Simulation summary

Crystal & Symmetry & System & Theory & Remark & Result \\
\hline
Tl2HfBr2I4 & C2/m & - & HSE06 & - & unit cell dimension a 13.55 angstrom; unit-cell edge length b 8.189 angstrom; c 8.151 angstrom; density 5.727 g/cc; mean nearest-neighbour distance 2.914 angstrom; β angle of the conventional unit cell 126.5 ° \\
hexagonal zirconium(II) oxide(101̄1) & - & 5.2 Å film & LDA & - & density of states within about 0.2 eV of the Fermi energy 0.629 states/eV per atom \\
tetragonal Ir₂SrGe₂(100) & I4/mmm & 8.4 Å film & r2SCAN & - & surface energy σ 1.40 J m⁻² \\
monoclinic ordered SnS₁.₅Se₀.₂₅Te₀.₂₅ & Cm & neutral antisite Se on the S sublattice (site 1 of 4), 24-atom cell, from the pure elements & LDA & doubtful: it includes the strain energy of another functional's geometry & formation energy E_f 0.18 eV \\